[PBEsol on r2SCAN geometries] Ni-Al compound Ni2Al3 (#164), nickel-site rhenium (ReNi) (remark: not checked against measurements): solution energy (against bulk Re and bulk Ni) = 2.45 eV